Simulation summary

r2SCAN+rVV10 with HSE06 band edges gives cubic MgAg(100)/cubic InAs(110) (remark: this method failed a lab check: a barrier's change between two metals on one substrate) an Ec − EF at the interface of -0.28 eV and an EF − Ev at the interface of 0.57 eV. r2SCAN+rVV10 gives δ-TaNi3(010) with a tetragonal CoPt(101) overlayer a work of interfacial separation of 4.74 J/m², a closest atomic contact across the interface of 2.34 Å and a Φ(CoPt) − Φ(TaNi3) of 0.65 eV. r2SCAN+rVV10 predicts that zinc-blende BN(110) with a hexagonal Hf(10-10) overlayer has a closest atomic contact across the interface of 2.10 Å and an interface dipole barrier of -1.10 eV. r2SCAN+rVV10 gives R-3m B13C2(0001) on Pnma GdScO3(110) a closest atomic contact across the interface of 1.42 Å and an interface dipole barrier of 2.51 eV. r2SCAN+rVV10 gives cubic LaMg2(100) with a FeB-type TiB(001) overlayer a work of interfacial separation of 3.27 J/m², a closest atomic contact across the interface of 2.39 Å and a Φ(TiB) − Φ(LaMg2) of 0.95 eV. r2SCAN predicts that F as an interstitial at the interface of GeO2 on Ge(111) (1.79×10¹⁴ per cm²) (remark: another sort of site lies lower; a nearly equal site gives another shift; energies inside the insulator are largely the cost of charging the slab; an idealized interface; this method failed its lab check) has a relative energy of an interstitial in bulk germanium (main interface site as zero) of 0.86 eV, an E_rel of the interface interstitial vs. the main interface site of 0.00 eV, an E(X_O, interface) − E(X, main interface site) of -0.22 eV, an energy of the interstitial configuration in the interior of the GeO2 layer, measured from the primary interface site of 1.44 eV and an energy for O-site substitution in the GeO2 interior with respect to the main interfacial site of 1.12 eV. r2SCAN+rVV10 with HSE06 band edges gives Fm-3m PbTe(111) on F-43m CdTe(111)B, fit 3 (remark: this method missed its lab check) a barrier height for holes going from PbTe to CdTe of 0.12 eV and a barrier height for electrons going from CdTe to PbTe of -0.79 eV. In experiments on the interface of PbTe with CdTe, the valence band offset is 0.135 eV (in size, (111) face, PbTe on CdTe(111)B, photoemission) and the conduction band offset is 1.145 eV (in size, (111) face, PbTe on CdTe(111)B, photoemission). r2SCAN gives ZrSi on AlGaAs2(001) an interfacial energy of 0.61 J/m².